MoReS4 (molybdenum rhenium sulfide) (space group No. 187); PBE+D3(BJ); formation energy -0.7 eV per atom
LiBeAs (lithium beryllium arsenide) (space group No. 129); WC; formation energy -0.5 eV per atom
TiVS4 (titanium vanadium sulfide) (space group No. 164); LAK (remark: doubtful: it includes the strain energy of another functional's geometry); formation energy -1.2 eV per atom
Y2ScAsN4 (space group No. 25); DFT (PBE); formation energy -1.0 eV per atom
β-Ge3N4 (space group P63/m); DFT-LDA; formation energy -0.5 eV per atom [experiment: Ge3N4 (phase not stated): formation enthalpy = -15.1 kcal/mol (298 K)]
Mg3Pb3Zn2S8 (magnesium lead zinc sulfide) (space group No. 12); MACE-MPA-0+D3(BJ) (machine-learned potential); formation energy -0.9 eV per atom
3C-SiC; PBE+D3(BJ); formation energy -0.3 eV per atom [experiment: formation enthalpy = -0.338 eV/atom (β, cubic, 298 K)]
K6ZnSe4 (potassium zinc selenide) (space group No. 186); SCAN (remark: doubtful: it includes the strain energy of another functional's geometry); formation energy -1.3 eV per atom
tetragonal NaNbO3 (space group P4/mbm); DFT (PBEsol); formation energy -2.6 eV per atom [experiment: NaNbO3 (Pbcm): formation enthalpy = -1315.9 kJ/mol (298 K)]
NaLaTi2O6 (space group P4/mmm); optB88-vdW (remark: doubtful: it includes the strain energy of another functional's geometry); formation energy -3.4 eV per atom
AgCuAl4 (space group P4/mmm); PET-OMat-S (machine-learned potential); formation energy 0.1 eV per atom
AlB5N4P2 (space group No. 8); DFT (PBEsol); formation energy -0.6 eV per atom
cubic PbTiO3; DFT (PBE); formation energy -2.3 eV per atom [experiment: PbTiO3 (tetragonal, P4mm): formation enthalpy = -1145.2 kJ/mol (298 K)]
In6P5As (space group No. 8); PET-OMAD-S (machine-learned potential); formation energy -0.2 eV per atom
GeSi5 (space group P3m1); DFT (PBE); formation energy 0.0 eV per atom
Co2OTe (space group No. 156); DFT (PBEsol); formation energy -0.3 eV per atom
NiSiF6 (space group P4/mmm); rev-vdW-DF2; formation energy -2.4 eV per atom
AgCuCo intermetallic (space group No. 156); DFT (PBEsol) (remark: not the ground state); formation energy 0.3 eV per atom
W3NbS8 (tungsten niobium sulfide) (space group No. 187); PBE+D3(BJ); formation energy -1.0 eV per atom
WZrGe2Si2 (space group No. 38); DFT (PBE); formation energy -0.2 eV per atom
VS2 (vanadium sulfide) (space group No. 160); PBE+D3(BJ); formation energy -1.0 eV per atom
BaCaLaAsO6 (space group F-43m); PW91 (remark: doubtful: it includes the strain energy of another functional's geometry); formation energy -2.6 eV per atom
In3NPAs (space group No. 156); DFT-LDA; formation energy -0.1 eV per atom
Ga3Ge2 (space group P4/mbm); DFT (PBE); formation energy 0.1 eV per atom
SnMoSe2S2 (space group No. 187); DFT (r2SCAN) (remark: doubtful: it includes the strain energy of another functional's geometry); formation energy -0.3 eV per atom
Mg2Zn3O5 (space group Imm2); DFT (r2SCAN); formation energy -2.1 eV per atom
CuInO2 (space group Pna21); DFT (PBE); formation energy -0.9 eV per atom
CoVSi2 (space group Pmmm); PET-OMat-S (machine-learned potential); formation energy -0.3 eV per atom
NiCdO4 (nickel cadmium oxide) (space group No. 38); rev-vdW-DF2; formation energy -0.5 eV per atom
AlGa2Sb3Te9, two-dimensional crystal; DFT-LDA; formation energy -0.1 eV per atom
Ag4BN2Cl (space group No. 123); PET-OMAD-S (machine-learned potential); formation energy 0.2 eV per atom
NbZr2CN2 (space group No. 71); DFT (r2SCAN) (remark: doubtful: it includes the strain energy of another functional's geometry); formation energy -1.5 eV per atom